DFT results

At the DFT (PBEsol) level, the point defect Pb_Bi in BiO4Pd2 [P-1] (substituted fraction x = 1/4) shows a substitutional energy of 0.22 eV.
At the DFT (PBEsol) level, As substituting for S in Be2Zn3SSe4 [I-4m2] (1 in 5) shows a substitutional energy of 2.61 eV.
At the MACE-MPA-0 (machine-learned potential) level, Nb substituting for Ti in TiCo2Ga [Fm-3m] (1 in 8) shows a substitutional energy of 0.88 eV.
According to r2SCAN meta-GGA, Ga substituting for Fe in Heusler FeCo2Ge [Fm-3m] (1 in 8) has a substitutional energy of 0.49 eV.
At the rev-vdW-DF2 level, Al substituting for Zn in CdHgZn2Te4 [Pmm2] (1 in 8) (remark: doubtful: it includes the strain energy of another functional's geometry) shows a substitutional energy of 0.42 eV.
At the r2SCAN+SOC level, the point defect Hg_Ga (site 2 of 2) in AsGa2In3P4 [Cm] (substituted fraction x = 1/6) (remark: doubtful: it includes the strain energy of another functional's geometry) shows a substitutional energy of 1.66 eV.
According to SevenNet-0 (machine-learned potential), the point defect Sc_Ca in 6R-calcium disilicide (substituted fraction x = 1/8) has a substitutional energy of -0.05 eV.
At the HSE06 hybrid DFT level, Au substituting for Ni in ScNi2Al3 [P63/mmc] (1 in 16) (remark: doubtful: it includes the strain energy of another functional's geometry) shows a substitutional energy of 0.64 eV.
At the PET-OMAD-S (machine-learned potential) level, the point defect Sn_Si in C4Ge3Si [Pm] (substituted fraction x = 1/4) shows a substitutional energy of 0.88 eV.
According to TM, the point defect Al_B in B3CsH3 [Fm-3m] (substituted fraction x = 1/24) (remark: doubtful: it includes the strain energy of another functional's geometry) has a substitutional energy of 2.13 eV.
At the DFT (PBEsol) level, the point defect Cu_Al (next to 4 Al and 8 Ni) in Al3Ni5 [Cmmm] (substituted fraction x = 1/12) shows a substitutional energy of 1.00 eV.
At the r2SCAN+rVV10 level, the point defect Co_Ni (site 4 of 5) in NbNi14Zn [P4/mmm] (substituted fraction x = 1/28) shows a substitutional energy of 0.36 eV.
According to r2SCAN meta-GGA, the point defect Te_P (site 1 of 2) in Al3As2P [Pm] (substituted fraction x = 1/8) (remark: doubtful: the k-mesh, or the interpolation on it, may be too coarse) has a substitutional energy of 1.53 eV.
According to r2SCAN meta-GGA, the point defect In_Sc (next to 5 Sb and 1 Te) in Sb3Sc4Te [Cmmm] (substituted fraction x = 1/16) has a substitutional energy of 2.84 eV.
According to r2SCAN+SOC, the point defect Br_Te in BiLa2Te [R-3m] (substituted fraction x = 1/7) (remark: doubtful: it includes the strain energy of another functional's geometry) has a substitutional energy of 0.53 eV.
According to r2SCAN+SOC, the point defect Au_Pd in PdRh2 [P-3m1] (substituted fraction x = 1/9) has a substitutional energy of 0.12 eV.
According to vdW-DF-C09, Ag substituting for Pt in Ti2RhPtCu2Al2 [P-4m2] (1 in 4) (remark: doubtful: it includes the strain energy of another functional's geometry) has a substitutional energy of 2.19 eV.
At the PET-MAD-S 1.6 (machine-learned potential) level, vanadium at the Si position in Cr3Si-type trimolybdenum silicide (substituted fraction x = 1/8) shows a substitutional energy of 1.34 eV.
According to HSE06 hybrid DFT, the point defect Li_Hg in HgSe (mercury selenide) [P4_2/mnm] (substituted fraction x = 1/16) (remark: doubtful: it includes the strain energy of another functional's geometry) has a substitutional energy of -0.69 eV.
According to DFT (PBEsol), the point defect Bi_Ti in NiAs-type titanium monosulfide (substituted fraction x = 1/18) has a substitutional energy of 5.88 eV.
At the HSE06 hybrid DFT level, the point defect Cu_Ni in Al5LaNi2 [Immm] (substituted fraction x = 1/8) shows a substitutional energy of 0.99 eV.
At the r2SCAN meta-GGA level, the point defect Si_Sn in ilmenite-type cadmium metastannate (substituted fraction x = 1/8) shows a substitutional energy of -2.37 eV.
According to PET-OMat-S (machine-learned potential), the point defect In_Pd in Al5Pd [I4/mcm] (substituted fraction x = 1/8) has a substitutional energy of 3.91 eV.
According to r2SCAN meta-GGA, the point defect Pb_Ag in AgGaTe2 (silver gallium telluride) [P-4m2] (substituted fraction x = 1/8) has a substitutional energy of 0.88 eV.
According to DFT (PBEsol), Sn substituting for Fe in Ba2FeTaO6 [Fm-3m] (1 in 4) (remark: not the ground state) has a substitutional energy of -1.29 eV.
At the DFT (PBEsol) level, the point defect Cr_Ti in HfNTi2 [Cmmm] (substituted fraction x = 1/18) shows a substitutional energy of 1.20 eV.
According to r2SCAN meta-GGA, the point defect Si_Ga (next to 1 Ga, 1 S and 2 Te) in a sheet of Ga2STe (substituted fraction x = 1/16) (remark: doubtful) has a substitutional energy of 1.63 eV.
According to BEEF-vdW, the point defect Sr_Ca (20-fold site) in Au7Ca3Pd2 [C2/m] (substituted fraction x = 1/9) (remark: doubtful: it includes the strain energy of another functional's geometry) has a substitutional energy of -0.29 eV.
At the DFT (PBEsol) level, the point defect Y_Ti in titanium dioxide-II (substituted fraction x = 1/8) shows a substitutional energy of 1.65 eV.
According to HSE06 hybrid DFT, the point defect As_Zn in chalcopyrite-type zinc tin phosphide (substituted fraction x = 1/8) (remark: doubtful: it includes the strain energy of another functional's geometry) has a substitutional energy of 3.55 eV.
At the r2SCAN+rVV10 level, the point defect Mn_In (3-fold site) in In3Se4 [R-3m] (substituted fraction x = 1/12) (remark: doubtful: it includes the strain energy of another functional's geometry) shows a substitutional energy of -0.33 eV.
At the DFT (PBEsol) level, the point defect I_Te in RuTe2Zr6 [P31m] (substituted fraction x = 1/6) shows a substitutional energy of 1.31 eV.